First-principles data

When Al4GaP3Se3 (Pmm2) is calculated with LDA, the m_h* (harmonic average over directions) is 0.686 m_0 and the mixing enthalpy with respect to Pmm2 Ga5P3Se3 and Pmm2 Al5P3Se3 is -7.466 meV atom⁻¹.

When antiperovskite La3InO (Pm-3m, #221) is calculated with PBEsol, the isotropically averaged Drude plasma energy is 3.933 eV, the orientationally averaged ρλ figure of merit is 17.23 10⁻¹⁶ Ω m², the Voigt-Reuss-Hill Poisson ratio ν_VRH is 0.271, the polycrystalline longitudinal sound velocity is 4.183 km s⁻¹, the speed of sound (shear waves, polycrystal) is 2.346 km s⁻¹ and the θ_D^el is 265.2 K.